{"compound": "alpha-cristobalite SiO2 (101) surface carrying 4.9 × 10¹⁴ single silanols/cm²", "system": "band of the Si-O stretch of OH bonded to Si (mixed with the bend of OH bonded to Si; motion of the slab's own bonds; 6 modes per cell) at the reacting site before the step O-H* + SiMe3(NC4H8) → O-SiMe2(NC4H8)* + CH4, computational cell 1.6 nm² in area", "method": "r2SCAN+rVV10", "remark": "such values missed their lab check in r2SCAN+rVV10", "harmonic vibrational frequency of the band's lowest mode [1/cm]": 890, "ν̃_harm of the band's highest-wavenumber component [1/cm]": 957, "ω_harm for an E-field along the surface normal [1/cm]": 924, "harmonic frequency ω as probed by a surface-parallel IR field [1/cm]": 911}